Calculated properties

At the r²SCAN+rVV10, against HSE06's band edges level, H in an interstitial position in AuYTe2 [Cm] shows a depth of the defect's deepest level from the nearer band edge of 0.07 eV, a donor energy level below the bottom of the conduction band of 0.53 eV, an acceptor ionization energy of 0.07 eV and a formation energy of H_i⁺ at the VBM of 1.40 eV.